Relaxed structures from a DFT study of these cases:
- MoCl5 adsorbed on a full inhibitor layer of (dimethylamino)trimethylsilane (bound by SiMe3(NMe2) → SiC5H14N* + ½ H2; 1.9 per nm²) on bare Ir(111)
- the reaction MoCl5 → MoCl4* + Cl* at a full inhibitor layer of (dimethylamino)trimethylsilane (bound by SiMe3(NMe2) → SiC5H14N* + ½ H2; 1.9 per nm²) on bare Ir(111)
- the reaction MoCl5 → MoCl5* (between the inhibitors) at a full inhibitor layer of (dimethylamino)trimethylsilane (bound by SiMe3(NMe2) → SiC5H14N* + ½ H2; 1.9 per nm²) on bare Ir(111)
- MoCl5 adsorbed on a full inhibitor layer of (dimethylamino)trimethylsilane (bound by SiMe3(NMe2) → SiC5H14N* + ½ H2; 1.9 per nm²), less one molecule per cell, on bare Ir(111)
- the reaction MoCl5 → MoCl4* + Cl* at a full inhibitor layer of (dimethylamino)trimethylsilane (bound by SiMe3(NMe2) → SiC5H14N* + ½ H2; 1.9 per nm²), less one molecule per cell, on bare Ir(111)

They can include metastable forms and reference structures, such as a clean host or a free molecule. Learned potentials proposed many of the starting structures, and made any amorphous part.

A slab (C15Cl5H42Ir100MoN3Si3, net moment 2 μB), relaxed in r2SCAN+rVV10 with the first 50 atoms held:
169
Lattice="13.5546 0 0 -6.7773 11.7386 0 0 0 27.5" pbc="T T F"
Ir 0 1.565 6
Ir 2.711 1.565 6
Ir 5.422 1.565 6
Ir 8.133 1.565 6
Ir 10.844 1.565 6
Ir -1.355 3.913 6
Ir 1.356 3.913 6
Ir 4.066 3.913 6
Ir 6.777 3.913 6
Ir 9.488 3.913 6
Ir -2.711 6.261 6
Ir 0 6.261 6
Ir 2.711 6.261 6
Ir 5.422 6.261 6
Ir 8.133 6.261 6
Ir -4.066 8.608 6
Ir -1.355 8.608 6
Ir 1.356 8.608 6
Ir 4.066 8.608 6
Ir 6.777 8.608 6
Ir -5.422 10.956 6
Ir -2.711 10.956 6
Ir 0 10.956 6
Ir 2.711 10.956 6
Ir 5.422 10.956 6
Ir 1.355 0.783 8.213
Ir 4.066 0.783 8.213
Ir 6.777 0.783 8.213
Ir 9.488 0.783 8.213
Ir 12.199 0.783 8.213
Ir 0 3.13 8.213
Ir 2.711 3.13 8.213
Ir 5.422 3.13 8.213
Ir 8.133 3.13 8.213
Ir 10.844 3.13 8.213
Ir -1.356 5.478 8.213
Ir 1.355 5.478 8.213
Ir 4.066 5.478 8.213
Ir 6.777 5.478 8.213
Ir 9.488 5.478 8.213
Ir -2.711 7.826 8.213
Ir 0 7.826 8.213
Ir 2.711 7.826 8.213
Ir 5.422 7.826 8.213
Ir 8.133 7.826 8.213
Ir -4.066 10.174 8.213
Ir -1.355 10.174 8.213
Ir 1.355 10.174 8.213
Ir 4.066 10.174 8.213
Ir 6.777 10.174 8.213
Ir 0.001 0.005 10.38
Ir 2.719 0.009 10.426
Ir 10.847 0.009 10.397
Ir 1.359 2.344 10.398
Ir 4.06 2.342 10.397
Ir 6.778 2.343 10.385
Ir 9.504 2.345 10.395
Ir -1.358 2.358 10.435
Ir -2.698 4.683 10.406
Ir -0.014 4.684 10.412
Ir 2.716 4.699 10.384
Ir 5.42 4.711 10.406
Ir 8.136 4.693 10.382
Ir -4.062 7.043 10.377
Ir -1.352 7.043 10.372
Ir 1.366 7.045 10.386
Ir 4.08 7.048 10.441
Ir 6.764 7.039 10.391
Ir -5.422 9.394 10.383
Ir -2.71 9.412 10.404
Ir 0.004 9.393 10.386
Ir 2.727 9.385 10.412
Ir 5.412 9.386 10.4
Ir -1.374 11.732 10.407
Ir 1.361 11.733 10.384
Ir 0.019 1.555 12.545
Ir 5.451 1.58 12.543
Ir 1.364 3.929 12.543
Ir 4.065 3.92 12.543
Ir 6.794 3.89 12.542
Ir 9.482 3.911 12.549
Ir -2.711 6.283 12.544
Ir 8.158 6.253 12.537
Ir -4.075 8.589 12.545
Ir -1.343 8.598 12.546
Ir 6.8 8.619 12.539
Ir 0.013 10.951 12.55
Ir 5.435 10.953 12.54
Ir 8.125 1.556 12.556
Ir 0.003 6.28 12.553
Ir 2.697 6.252 12.567
Ir 1.348 8.606 12.57
Ir -5.44 10.946 12.554
Ir 2.695 10.956 12.551
Ir 10.849 1.545 12.669
Ir 2.717 1.591 12.678
Ir -1.354 3.935 12.728
Ir 5.454 6.245 12.712
Ir 4.076 8.618 12.692
Ir -2.716 10.935 12.704
C 11.009 1.293 14.752
C 2.894 1.793 14.769
C 4.216 8.772 14.801
H 9.099 4.362 14.857
H 2.14 6.14 14.89
N 5.656 6.191 14.931
H 7.776 6.297 14.86
H -5.874 10.452 14.897
N -2.684 10.883 14.927
H -0.562 10.882 14.921
H 11.931 0.753 15.002
H 3.871 2.233 15.007
N -1.319 3.997 14.966
H 0.792 4.096 14.952
H 6.532 4.266 15.049
H 5.489 0.744 15.134
H 10.183 0.671 15.112
H 4.761 4.278 15.107
H -2.42 5.808 15.121
H 6.968 7.856 15.131
H -1.951 8.904 15.105
H -3.722 9.041 15.133
H 5.1 9.367 15.063
H 0.119 2.467 15.195
H 2.16 2.497 15.159
H -0.656 6.001 15.171
H 3.355 9.349 15.15
C -0.004 3.523 15.447
C 5.657 4.801 15.44
C 6.937 6.791 15.374
C -1.385 11.427 15.392
C -1.491 5.372 15.497
C -2.79 9.506 15.467
Si 2.807 0.205 15.697
Si 10.96 2.871 15.702
Si 4.296 7.167 15.726
C 9.346 3.792 15.763
C 2.757 6.121 15.8
C -5.593 11.026 15.789
H 8.548 3.063 15.926
Cl 0.868 8.931 15.877
H 0.375 0 15.977
H 2.98 5.078 16.034
Cl 8.147 0.439 16.549
H 0.086 3.664 16.529
H 5.707 4.794 16.536
H 7.067 6.651 16.452
H -1.289 11.309 16.474
H 9.35 4.495 16.603
H -1.507 5.353 16.594
H 2.139 6.524 16.608
H -2.752 9.529 16.563
H -5.564 10.334 16.637
C 3.284 0.524 17.479
C 11.443 2.53 17.475
C 4.843 7.418 17.496
H 4.166 1.157 17.585
H 12.329 1.898 17.569
H 5.627 8.169 17.604
Mo 1.39 10.09 17.785
H 10.609 1.975 17.916
H 2.445 1.042 17.954
H 5.184 6.49 17.964
H -1.96 3.431 18.075
H 3.982 7.759 18.075
H -3.319 11.35 18.054
Cl 3.543 10.559 18.324
Cl 1.436 8.041 18.964
Cl -0.313 10.859 19.062

A slab (C15Cl5H42Ir100MoN3Si3, net moment 2.4 μB), relaxed in r2SCAN+rVV10 with the first 50 atoms held:
169
Lattice="13.5546 0 0 -6.7773 11.7386 0 0 0 27.5" pbc="T T F"
Ir 0 1.565 6
Ir 2.711 1.565 6
Ir 5.422 1.565 6
Ir 8.133 1.565 6
Ir 10.844 1.565 6
Ir -1.355 3.913 6
Ir 1.356 3.913 6
Ir 4.066 3.913 6
Ir 6.777 3.913 6
Ir 9.488 3.913 6
Ir -2.711 6.261 6
Ir 0 6.261 6
Ir 2.711 6.261 6
Ir 5.422 6.261 6
Ir 8.133 6.261 6
Ir -4.066 8.608 6
Ir -1.355 8.608 6
Ir 1.356 8.608 6
Ir 4.066 8.608 6
Ir 6.777 8.608 6
Ir -5.422 10.956 6
Ir -2.711 10.956 6
Ir 0 10.956 6
Ir 2.711 10.956 6
Ir 5.422 10.956 6
Ir 1.355 0.783 8.213
Ir 4.066 0.783 8.213
Ir 6.777 0.783 8.213
Ir 9.488 0.783 8.213
Ir 12.199 0.783 8.213
Ir 0 3.13 8.213
Ir 2.711 3.13 8.213
Ir 5.422 3.13 8.213
Ir 8.133 3.13 8.213
Ir 10.844 3.13 8.213
Ir -1.356 5.478 8.213
Ir 1.355 5.478 8.213
Ir 4.066 5.478 8.213
Ir 6.777 5.478 8.213
Ir 9.488 5.478 8.213
Ir -2.711 7.826 8.213
Ir 0 7.826 8.213
Ir 2.711 7.826 8.213
Ir 5.422 7.826 8.213
Ir 8.133 7.826 8.213
Ir -4.066 10.174 8.213
Ir -1.355 10.174 8.213
Ir 1.355 10.174 8.213
Ir 4.066 10.174 8.213
Ir 6.777 10.174 8.213
Ir 0 0.008 10.376
Ir 2.714 0.014 10.395
Ir 5.429 0.006 10.425
Ir 10.846 0.011 10.394
Ir 1.367 2.343 10.401
Ir 4.072 2.333 10.445
Ir 6.776 2.35 10.398
Ir 9.496 2.342 10.401
Ir -1.356 2.359 10.435
Ir -2.7 4.687 10.399
Ir -0.015 4.677 10.41
Ir 2.719 4.692 10.383
Ir 5.418 4.713 10.413
Ir 8.132 4.695 10.383
Ir -4.067 7.043 10.376
Ir -1.353 7.042 10.368
Ir 1.363 7.04 10.374
Ir 6.76 7.041 10.398
Ir 4.076 7.05 10.431
Ir -2.71 9.401 10.379
Ir 0.004 9.393 10.384
Ir 2.72 9.39 10.398
Ir 5.414 9.388 10.399
Ir 8.127 9.397 10.385
Ir 1.348 11.733 10.401
Ir 8.151 1.579 12.545
Ir 1.365 3.923 12.544
Ir 6.792 3.938 12.542
Ir -2.722 6.284 12.541
Ir 0.007 6.274 12.548
Ir 8.15 6.265 12.543
Ir -1.371 8.584 12.536
Ir 1.354 8.577 12.534
Ir 6.8 8.628 12.544
Ir -2.731 10.936 12.547
Ir 2.714 10.964 12.534
Ir 5.441 10.962 12.537
Ir 0.021 1.554 12.551
Ir 5.447 1.568 12.628
Ir 4.058 3.93 12.556
Ir 9.476 3.918 12.551
Ir 2.693 6.247 12.559
Ir -4.071 8.603 12.551
Ir 0.011 10.921 12.613
Ir -5.424 10.955 12.558
Ir 2.709 1.543 12.744
Ir 10.85 1.554 12.674
Ir -1.363 3.942 12.716
Ir 5.43 6.274 12.729
Ir 4.063 8.641 12.663
C 10.889 1.358 14.767
C 4.038 8.95 14.752
H -2.839 10.25 14.834
C 2.818 1.759 14.851
N -1.379 4.053 14.945
H 9.001 4.422 14.85
H 2.378 5.772 14.908
Cl 6.067 1.731 15.001
H 0.731 4.148 14.952
N 5.514 6.353 14.975
H 7.636 6.397 14.97
H 4.861 9.617 15.038
Cl 0.095 10.311 14.952
H 10.01 0.795 15.1
H 11.76 0.763 15.063
H 3.767 2.248 15.079
H 2.066 2.519 15.085
H -2.483 5.87 15.054
H -0.719 6.061 15.12
H 6.869 7.989 15.136
H 3.114 9.457 15.062
H -5.764 10.635 15.119
H 0.049 2.53 15.241
H 6.327 4.418 15.213
H 4.556 4.47 15.192
C -1.559 5.437 15.447
C 6.8 6.937 15.431
C -0.073 3.594 15.454
C 5.453 4.984 15.541
Si 10.884 2.95 15.7
Si 4.161 7.377 15.705
H 0.127 0.263 15.767
C 9.286 3.898 15.772
C 2.606 6.359 15.807
H -3.995 9.453 15.915
C -3.017 9.948 15.874
H 8.492 3.186 16.012
H 1.762 7.035 15.976
C -5.834 11.306 15.983
H -2.244 9.231 16.155
Si 2.493 0.584 16.267
H 0.003 3.771 16.531
H -1.594 5.438 16.544
H 6.887 6.851 16.519
H 9.334 4.643 16.572
H 5.454 5.016 16.638
H 2.663 5.663 16.65
Mo 6.118 0.043 16.824
N -2.961 11.132 16.761
H -6.133 10.716 16.854
Cl 8.401 0.629 17.098
H 1.167 2.18 17.54
C 11.405 2.641 17.471
C 4.632 7.781 17.472
H 5.466 8.481 17.543
H 12.259 1.966 17.553
C 2.145 1.723 17.712
H 2.887 2.518 17.784
H 3.763 8.269 17.925
H 10.558 2.157 17.965
H -1.924 3.553 18.029
H 4.861 6.903 18.08
C -3.334 10.657 18.132
Cl -0.269 9.916 18.172
H -4.406 10.444 18.191
H -2.787 9.743 18.348
Cl 5.47 1.665 18.358
H 2.101 1.22 18.678
H -3.068 11.405 18.873

A slab (C15Cl5H42Ir100MoN3Si3, net moment 2 μB), relaxed in r2SCAN+rVV10 with the first 50 atoms held:
169
Lattice="13.5546 0 0 -6.7773 11.7386 0 0 0 27.5" pbc="T T F"
Ir 0 1.565 6
Ir 2.711 1.565 6
Ir 5.422 1.565 6
Ir 8.133 1.565 6
Ir 10.844 1.565 6
Ir -1.355 3.913 6
Ir 1.356 3.913 6
Ir 4.066 3.913 6
Ir 6.777 3.913 6
Ir 9.488 3.913 6
Ir -2.711 6.261 6
Ir 0 6.261 6
Ir 2.711 6.261 6
Ir 5.422 6.261 6
Ir 8.133 6.261 6
Ir -4.066 8.608 6
Ir -1.355 8.608 6
Ir 1.356 8.608 6
Ir 4.066 8.608 6
Ir 6.777 8.608 6
Ir -5.422 10.956 6
Ir -2.711 10.956 6
Ir 0 10.956 6
Ir 2.711 10.956 6
Ir 5.422 10.956 6
Ir 1.355 0.783 8.213
Ir 4.066 0.783 8.213
Ir 6.777 0.783 8.213
Ir 9.488 0.783 8.213
Ir 12.199 0.783 8.213
Ir 0 3.13 8.213
Ir 2.711 3.13 8.213
Ir 5.422 3.13 8.213
Ir 8.133 3.13 8.213
Ir 10.844 3.13 8.213
Ir -1.356 5.478 8.213
Ir 1.355 5.478 8.213
Ir 4.066 5.478 8.213
Ir 6.777 5.478 8.213
Ir 9.488 5.478 8.213
Ir -2.711 7.826 8.213
Ir 0 7.826 8.213
Ir 2.711 7.826 8.213
Ir 5.422 7.826 8.213
Ir 8.133 7.826 8.213
Ir -4.066 10.174 8.213
Ir -1.355 10.174 8.213
Ir 1.355 10.174 8.213
Ir 4.066 10.174 8.213
Ir 6.777 10.174 8.213
Ir -0.002 0.001 10.379
Ir 2.717 0.01 10.426
Ir 10.834 0.004 10.42
Ir 1.359 2.341 10.402
Ir 4.059 2.342 10.393
Ir 6.781 2.341 10.387
Ir 9.506 2.34 10.392
Ir -1.356 2.361 10.43
Ir -2.7 4.685 10.401
Ir -0.011 4.687 10.408
Ir 2.718 4.695 10.378
Ir 5.421 4.71 10.401
Ir 8.137 4.694 10.381
Ir -4.063 7.045 10.377
Ir -1.352 7.044 10.369
Ir 1.368 7.044 10.376
Ir 4.082 7.046 10.438
Ir 6.765 7.039 10.393
Ir -5.423 9.395 10.383
Ir -2.711 9.411 10.404
Ir 0.007 9.394 10.38
Ir 2.726 9.395 10.434
Ir 5.41 9.388 10.403
Ir -1.376 11.731 10.412
Ir 1.361 11.735 10.387
Ir 0.033 1.569 12.543
Ir 5.457 1.579 12.547
Ir 8.131 1.579 12.545
Ir 1.367 3.925 12.541
Ir 4.07 3.917 12.54
Ir 6.791 3.893 12.544
Ir 9.485 3.913 12.546
Ir 8.158 6.249 12.539
Ir -2.714 6.287 12.537
Ir 0.014 6.287 12.55
Ir -4.08 8.59 12.546
Ir -1.341 8.596 12.546
Ir 6.799 8.62 12.545
Ir -0.008 10.939 12.536
Ir 5.436 10.939 12.541
Ir 2.693 6.252 12.555
Ir 1.338 8.592 12.56
Ir -5.443 10.948 12.556
Ir 2.691 10.964 12.617
Ir 2.727 1.591 12.689
Ir 10.875 1.566 12.672
Ir -1.349 3.96 12.717
Ir 5.456 6.24 12.713
Ir 4.076 8.601 12.681
Ir -2.719 10.93 12.709
C 11.441 1.359 14.694
H 12.533 1.217 14.792
C 2.943 1.791 14.779
C 4.094 8.688 14.787
H 9.061 4.168 14.88
H 2.779 5.252 14.941
H 7.786 6.344 14.898
H -5.991 10.638 14.93
H 3.939 2.199 14.998
N -1.344 4.118 14.974
H 0.738 4.465 14.976
H -2.654 5.79 15.047
N 5.67 6.182 14.959
H -0.62 10.61 14.981
N -2.717 10.826 14.958
H 10.996 0.461 15.117
H 6.569 4.267 15.058
H -0.926 6.187 15.146
H 6.933 7.884 15.134
H -2.104 8.808 15.126
H -3.865 9.041 15.077
H 3.147 9.139 15.097
H 4.877 9.388 15.101
Cl 1.923 11.452 15.12
H 5.601 0.544 15.185
H 2.238 2.526 15.175
H 4.801 4.26 15.174
H 0.267 2.786 15.301
C 6.93 6.823 15.399
C -1.38 11.242 15.445
C 0.013 3.827 15.49
C 5.701 4.795 15.473
C -1.693 5.473 15.462
C -2.926 9.448 15.463
Si 2.823 0.212 15.716
Si 11.068 2.863 15.688
C 9.338 3.543 15.74
H 1.882 6.537 15.747
Si 4.274 7.108 15.717
H 8.633 2.707 15.771
C 2.808 5.961 15.774
C -5.609 11.1 15.849
H 0.422 0.096 16.169
H 7.053 6.708 16.482
H -1.314 11.115 16.53
H 0.068 4.029 16.566
H 9.203 4.142 16.647
H 5.786 4.796 16.568
H -1.748 5.476 16.559
H -2.944 9.448 16.561
H -5.566 10.326 16.623
H 2.825 5.386 16.707
Cl 0.825 8.812 16.77
C 3.345 0.53 17.491
C 11.565 2.621 17.481
C 4.742 7.428 17.505
Mo 1.919 10.667 17.519
Cl 4.173 10.869 17.529
H 4.25 1.137 17.568
H -1.07 2.048 17.607
H 5.522 8.179 17.63
Cl 7.556 0.84 17.954
H 2.535 1.084 17.977
H 10.765 2.064 17.977
H -1.882 3.568 18.017
H 5.052 6.513 18.018
H 3.856 7.797 18.03
H -3.278 11.358 18.074
Cl 1.851 9.946 19.713

A slab (C15Cl5H42Ir100MoN3Si3, net moment 1.1 μB), relaxed in r2SCAN+rVV10 with the first 50 atoms held:
169
Lattice="13.5546 0 0 -6.7773 11.7386 0 0 0 27.5" pbc="T T F"
Ir 0 1.565 6
Ir 2.711 1.565 6
Ir 5.422 1.565 6
Ir 8.133 1.565 6
Ir 10.844 1.565 6
Ir -1.355 3.913 6
Ir 1.356 3.913 6
Ir 4.066 3.913 6
Ir 6.777 3.913 6
Ir 9.488 3.913 6
Ir -2.711 6.261 6
Ir 0 6.261 6
Ir 2.711 6.261 6
Ir 5.422 6.261 6
Ir 8.133 6.261 6
Ir -4.066 8.608 6
Ir -1.355 8.608 6
Ir 1.356 8.608 6
Ir 4.066 8.608 6
Ir 6.777 8.608 6
Ir -5.422 10.956 6
Ir -2.711 10.956 6
Ir 0 10.956 6
Ir 2.711 10.956 6
Ir 5.422 10.956 6
Ir 1.355 0.783 8.213
Ir 4.066 0.783 8.213
Ir 6.777 0.783 8.213
Ir 9.488 0.783 8.213
Ir 12.199 0.783 8.213
Ir 0 3.13 8.213
Ir 2.711 3.13 8.213
Ir 5.422 3.13 8.213
Ir 8.133 3.13 8.213
Ir 10.844 3.13 8.213
Ir -1.356 5.478 8.213
Ir 1.355 5.478 8.213
Ir 4.066 5.478 8.213
Ir 6.777 5.478 8.213
Ir 9.488 5.478 8.213
Ir -2.711 7.826 8.213
Ir 0 7.826 8.213
Ir 2.711 7.826 8.213
Ir 5.422 7.826 8.213
Ir 8.133 7.826 8.213
Ir -4.066 10.174 8.213
Ir -1.355 10.174 8.213
Ir 1.355 10.174 8.213
Ir 4.066 10.174 8.213
Ir 6.777 10.174 8.213
Ir 5.422 0 10.38
Ir 8.139 0.017 10.403
Ir 10.848 0.01 10.403
Ir 1.354 2.348 10.361
Ir 6.765 2.341 10.419
Ir 9.493 2.337 10.424
Ir 4.077 2.354 10.416
Ir 12.186 2.351 10.416
Ir -2.703 4.68 10.406
Ir -0.015 4.69 10.392
Ir 2.721 4.703 10.392
Ir 5.413 4.69 10.421
Ir 8.144 4.692 10.375
Ir -1.362 7.039 10.365
Ir 1.367 7.041 10.374
Ir 4.09 7.041 10.442
Ir 6.773 7.047 10.398
Ir -4.073 7.056 10.411
Ir -5.418 9.391 10.43
Ir -2.727 9.389 10.385
Ir 0.004 9.395 10.373
Ir 2.726 9.393 10.393
Ir 5.415 9.382 10.409
Ir -4.072 11.73 10.376
Ir 6.78 11.727 10.389
Ir 0.007 1.57 12.515
Ir 2.675 1.56 12.513
Ir 1.351 3.919 12.517
Ir 9.486 3.941 12.548
Ir 8.146 6.24 12.542
Ir -2.701 6.264 12.543
Ir 0.003 6.282 12.54
Ir -1.343 8.595 12.529
Ir 1.338 8.601 12.542
Ir -2.708 10.939 12.518
Ir -0.007 10.931 12.534
Ir 2.702 10.946 12.54
Ir 5.429 10.949 12.539
Ir 8.145 1.545 12.617
Ir 6.806 3.917 12.594
Ir 2.682 6.273 12.553
Ir 5.444 6.282 12.642
Ir 6.779 8.615 12.562
Ir 5.394 1.526 12.7
Ir 10.865 1.552 12.687
Ir -1.335 3.93 12.725
Ir 4.029 3.918 12.715
Ir -4.057 8.612 12.719
Ir 4.027 8.637 12.716
Ir -5.425 10.982 12.674
C -5.271 11.396 14.736
C 11.031 1.354 14.786
Mo 5.793 3.266 14.805
H 1.03 3.874 14.786
C 3.978 8.9 14.816
H 2.263 0.426 14.938
H -1.795 8.245 14.865
H 11.926 0.758 15.019
Cl 4.969 0.982 15.04
Cl 7.905 1.888 14.957
N -1.066 3.914 14.968
Cl 5.928 5.836 14.993
N -3.872 8.667 14.977
H 4.421 9.888 15.01
H 0.548 0.063 15.09
H 0.299 2.278 15.066
Cl 3.501 3.873 15.078
H -0.196 5.834 15.069
H -3.557 6.596 15.065
H 0.411 9.257 15.079
H -2.181 9.959 15.136
H 10.188 0.76 15.152
H 9.247 4.454 15.248
H -1.954 5.81 15.23
H 4.705 8.167 15.179
C 0.242 3.335 15.33
H 1.821 6.527 15.309
H 8.317 7.059 15.261
H 6.589 8.58 15.255
C -2.472 8.938 15.386
C -1.043 5.291 15.502
C -4.217 7.333 15.516
H 1.243 10.748 15.473
Si 11.18 2.909 15.783
C 1.057 9.729 15.826
Si -4.969 9.909 15.782
C 9.759 4.056 16.129
Si 2.604 8.71 16.086
C 6.994 9.049 16.155
C 2.18 6.907 16.272
H 0.44 3.462 16.4
H 3.054 6.307 16.532
H -2.353 8.784 16.464
H 6.259 9.786 16.49
H -0.929 5.278 16.594
H -4.093 7.313 16.607
H 9.012 3.539 16.731
H 10.13 4.891 16.728
H 0.504 9.789 16.769
H 7.08 8.28 16.924
H 1.404 6.74 17.025
Cl 6.145 3.437 17.149
H 2.76 11.265 17.239
H -3.258 11.009 17.254
H -0.903 1.719 17.448
C -4.172 10.43 17.394
C 11.823 2.429 17.483
N 3.271 9.26 17.599
H 4.471 11.017 17.633
C 3.445 10.673 17.849
H -4.889 11.076 17.911
H 11 1.945 18.019
H -1.423 3.288 18.086
H -3.956 9.593 18.062
H 3.99 7.388 18.226
H 5.163 8.703 18.384
C 4.097 8.446 18.464
H 3.243 10.908 18.902
H 3.809 8.588 19.514

A slab (C15Cl5H42Ir100MoN3Si3, net moment 1 μB), relaxed in r2SCAN+rVV10 with the first 50 atoms held:
169
Lattice="13.5546 0 0 -6.7773 11.7386 0 0 0 27.5" pbc="T T F"
Ir 0 1.565 6
Ir 2.711 1.565 6
Ir 5.422 1.565 6
Ir 8.133 1.565 6
Ir 10.844 1.565 6
Ir -1.355 3.913 6
Ir 1.356 3.913 6
Ir 4.066 3.913 6
Ir 6.777 3.913 6
Ir 9.488 3.913 6
Ir -2.711 6.261 6
Ir 0 6.261 6
Ir 2.711 6.261 6
Ir 5.422 6.261 6
Ir 8.133 6.261 6
Ir -4.066 8.608 6
Ir -1.355 8.608 6
Ir 1.356 8.608 6
Ir 4.066 8.608 6
Ir 6.777 8.608 6
Ir -5.422 10.956 6
Ir -2.711 10.956 6
Ir 0 10.956 6
Ir 2.711 10.956 6
Ir 5.422 10.956 6
Ir 1.355 0.783 8.213
Ir 4.066 0.783 8.213
Ir 6.777 0.783 8.213
Ir 9.488 0.783 8.213
Ir 12.199 0.783 8.213
Ir 0 3.13 8.213
Ir 2.711 3.13 8.213
Ir 5.422 3.13 8.213
Ir 8.133 3.13 8.213
Ir 10.844 3.13 8.213
Ir -1.356 5.478 8.213
Ir 1.355 5.478 8.213
Ir 4.066 5.478 8.213
Ir 6.777 5.478 8.213
Ir 9.488 5.478 8.213
Ir -2.711 7.826 8.213
Ir 0 7.826 8.213
Ir 2.711 7.826 8.213
Ir 5.422 7.826 8.213
Ir 8.133 7.826 8.213
Ir -4.066 10.174 8.213
Ir -1.355 10.174 8.213
Ir 1.355 10.174 8.213
Ir 4.066 10.174 8.213
Ir 6.777 10.174 8.213
Ir 5.427 0 10.406
Ir 8.136 0.006 10.363
Ir 10.843 0 10.412
Ir 1.357 2.346 10.358
Ir 9.494 2.338 10.416
Ir 4.086 2.351 10.417
Ir 6.786 2.351 10.425
Ir 12.191 2.352 10.407
Ir -0.015 4.689 10.385
Ir 2.719 4.704 10.38
Ir 5.418 4.694 10.423
Ir 8.136 4.692 10.385
Ir 10.849 4.684 10.407
Ir -1.365 7.039 10.362
Ir 1.364 7.043 10.364
Ir 4.084 7.043 10.431
Ir 6.772 7.042 10.404
Ir 9.479 7.055 10.413
Ir -5.421 9.391 10.429
Ir -2.733 9.385 10.388
Ir -0.002 9.398 10.386
Ir 2.729 9.395 10.411
Ir 5.414 9.381 10.41
Ir -4.071 11.731 10.374
Ir 6.781 11.725 10.384
Ir 0.017 1.576 12.508
Ir 2.689 1.553 12.516
Ir 1.347 3.919 12.51
Ir 8.145 6.236 12.547
Ir -2.704 6.266 12.542
Ir -0.002 6.277 12.537
Ir 2.677 6.266 12.544
Ir -1.359 8.585 12.53
Ir 1.328 8.568 12.54
Ir -2.711 10.939 12.525
Ir -0.01 10.922 12.547
Ir 5.437 10.939 12.538
Ir 8.152 1.559 12.564
Ir 9.492 3.93 12.56
Ir 5.428 6.297 12.635
Ir 6.771 8.614 12.564
Ir 2.708 10.956 12.553
Ir 5.393 1.521 12.68
Ir 10.896 1.554 12.67
Ir -1.333 3.933 12.717
Ir 4.013 3.903 12.682
Ir 6.833 3.915 12.714
Ir -4.075 8.602 12.722
Ir 4.015 8.62 12.732
Ir -5.418 10.987 12.674
Cl 8.241 0.001 14.541
C 11.262 1.256 14.735
C -5.114 11.458 14.714
Mo 5.752 3.606 14.799
H 0.982 4.132 14.842
C 3.753 8.883 14.832
H 2.544 0.357 14.877
H 12.22 0.746 14.909
H -1.93 8.113 14.926
Cl 3.404 3.702 15.048
N -1.102 3.948 14.967
H 9.287 4.209 14.959
Cl 5.664 6.051 15.04
N -3.983 8.633 14.989
H 0.305 8.951 15.016
H 3.975 9.941 15.026
H 0.803 0.285 15.095
H 10.499 0.589 15.145
Cl 5.4 1.233 15.098
H 0.422 2.464 15.09
H -0.459 5.955 15.136
H 9.744 6.537 15.119
H 6.467 8.821 15.072
H -2.21 5.722 15.213
H 8.094 7.124 15.244
H 4.612 8.332 15.227
H -2.238 9.84 15.183
C 0.249 3.506 15.362
H 1.964 6.134 15.418
C -2.582 8.834 15.433
C -1.256 5.308 15.521
C 9.123 7.328 15.531
Si 11.24 2.808 15.716
Si -5.022 9.944 15.755
C 9.611 3.661 15.854
H 8.852 2.899 16.041
C 0.709 8.998 16.033
C 6.845 9.24 16.012
Si 2.481 8.399 16.142
C 2.37 6.555 16.344
H 6.157 10.042 16.295
H 0.401 3.639 16.439
H 0.559 10.013 16.401
H 3.328 6.069 16.517
H -2.496 8.681 16.514
H -1.194 5.286 16.618
H 9.204 7.318 16.627
H 9.582 4.354 16.699
H 0.118 8.324 16.662
H 6.799 8.461 16.774
Cl 6.511 3.664 17.02
H 2.487 11.011 17.149
H 1.69 6.299 17.162
C -4.285 10.364 17.425
H -3.326 10.88 17.352
H -0.86 1.798 17.5
C 11.804 2.429 17.467
N 3.118 9.064 17.624
H 4.198 10.894 17.595
C 3.19 10.496 17.807
H -4.984 11.043 17.923
H 10.995 1.879 17.957
H -1.561 3.321 18.069
H -4.163 9.496 18.078
H 3.998 7.286 18.312
H 5.074 8.692 18.359
C 4.034 8.359 18.493
H 2.945 10.771 18.841
H 3.774 8.533 19.546
